Y2GeO5 in C2/c | SevenNet-0 (machine-learned potential) | E_f -2.96 eV per atom
V2Mn4GeSi in P4/mmm | DFT (PBEsol) | E_f -0.35 eV per atom
Nb2Pd2GeSi in Pmc21 | DFT (r2SCAN) | E_f -0.62 eV per atom
Pt9AlSn2 in P4/mmm | N12 | E_f -0.55 eV per atom
In5GaAs6 in P3m1 | DFT (r2SCAN) | E_f -0.38 eV per atom
C6H6BrNO in P21 | HSE06+D3(BJ) | E_f -0.17 eV per atom
C2Cl6Br5SeTa in Cmc21 | MS1 (remark: doubtful: it includes the strain energy of another functional's geometry) | E_f -0.40 eV per atom
AgInGa5 in P4/mmm | hybrid DFT (HSE06) | E_f 0.07 eV per atom
BaNiO2 in P3121 | DFT (r2SCAN) | E_f -1.98 eV per atom
GeC in P3m1 | DFT (PBEsol) | E_f 0.36 eV per atom
Sc6O in P-31m | DFT (LDA) (remark: doubtful: it includes the strain energy of another functional's geometry) | E_f -0.96 eV per atom
Mg5BeNiS8 in Immm | DFT (r2SCAN) | E_f -1.22 eV per atom
MgTaBi in P4/nmm | hybrid DFT (HSE06) (remark: doubtful: it includes the strain energy of another functional's geometry) | E_f -0.02 eV per atom
Ti3Ag3Ir2 in R-3m | SevenNet-l3i5 (machine-learned potential) | E_f -0.09 eV per atom
Sc3CuAu in P2/m | SCAN (remark: doubtful: it includes the strain energy of another functional's geometry) | E_f -0.52 eV per atom
MgFe2Pd9 in I4/mmm, ordered I4/mmm structure with 67% unlike-atom pairs | DFT (r2SCAN) | E_f -0.26 eV per atom
AuCoS2 in R-3m | RPA@r²SCAN (remark: doubtful: it includes the strain energy of another functional's geometry) | E_f -0.41 eV per atom
Ge4SnSe2Te3 in R-3m | DFT (r2SCAN) | E_f -0.10 eV per atom
CdMg2ZnS4 in P3m1, ordered P3m1 structure with 30% unlike-atom pairs | DFT (LDA) (remark: doubtful: it includes the strain energy of another functional's geometry) | E_f -1.12 eV per atom
TeAsBr in C2/m | rev-vdW-DF2 | E_f -0.34 eV per atom
Rh2AgGe in Pm-3m | SCAN+rVV10 (remark: doubtful: it includes the strain energy of another functional's geometry) | E_f -0.23 eV per atom
Sr2NiSO6 in I4/m | DFT (r2SCAN) (remark: doubtful) | E_f -1.97 eV per atom
Ta7Ge in Pm-3 | hybrid DFT (HSE06) | E_f -0.17 eV per atom
K3LuH2F4 in C2/m | vdW-DF-C09 (remark: doubtful: it includes the strain energy of another functional's geometry) | E_f -2.51 eV per atom
A15 V3Sn | hybrid DFT (HSE06) | E_f -0.15 eV per atom [experiment: formation enthalpy -66.9 kJ/mol (cubic, 298 K)]
BeSiN2 in Pca21 | DFT (r2SCAN) | E_f -1.33 eV per atom
Ti2Co4AgIr in P4/mmm | r²SCAN-L (remark: doubtful: it includes the strain energy of another functional's geometry) | E_f -0.15 eV per atom
KAgCl3 in R-3c | hybrid DFT (HSE06) (remark: doubtful: it includes the strain energy of another functional's geometry) | E_f -1.04 eV per atom
RhAg2Cu3 in P3m1 | MS-PBEl (remark: doubtful: it includes the strain energy of another functional's geometry) | E_f 0.15 eV per atom
Sr2SiS4 in P21/m | hybrid DFT (HSE06) | E_f -1.71 eV per atom
NiGeO3 in R-3, ordered R-3 structure with 62% unlike-atom pairs | DFT (PBEsol) (remark: not the ground state) | E_f -1.18 eV per atom
SrCoNi3O8 in R-3m | DFT (r2SCAN) | E_f -1.44 eV per atom